Calculated properties

Q: What does r²SCAN+rVV10 give for ZrTiTe4 (No. 10)?
A: The surface energy for the energetically favored orientation and termination is 0.19 J m-2 and the work function Φ for the most stable facet and termination is 5.05 eV.

Q: What does r2SCAN give for Ti10O13 (No. 12)?
A: The surface energy for the energetically favored orientation and termination is 1.04 J m-2 and the work function Φ for the most stable facet and termination is 2.98 eV.